r²SCAN predicts that the Ti₂HfC₂(101̄1) surface in #166 (Ti-terminated, with C and Hf beneath) has an isotropic part of the surface stress tensor (positive for tension) of 1.7 N/m. r²SCAN predicts that the TaTiGe₂Sb₂(100) surface in #99 (terminated by a half-occupied layer of TiGeSb, with TaGeSb beneath) has an isotropic part of the surface stress tensor (positive for tension) of 1.4 N/m. r2SCAN+rVV10 predicts that the Cd₇HgTe₈(100) surface in #216 (terminated by a half-occupied layer of Cd, with 4 Te beneath) has an isotropic part of the surface stress tensor (positive for tension) of 0.2 N/m. r²SCAN predicts that the Mn₃Pr₂Sb₄S₁₂(1̄31) surface in #2 (S-terminated, with PrSb beneath) (remark: 4f levels left out) has an isotropic part of the surface stress tensor (positive for tension) of 0.4 N/m.